DFT results

With OFR2, we obtain for Sn2Ag2Sr (P4/nmm, tetragonal) (remark: doubtful) a near-Fermi-level density of states (DOS, window half-width ≈ 0.2 eV) of 0.483 states/eV per atom. With rSCAN, we obtain for TiC (P-6m2, hexagonal) a computed band gap of 0.0 eV.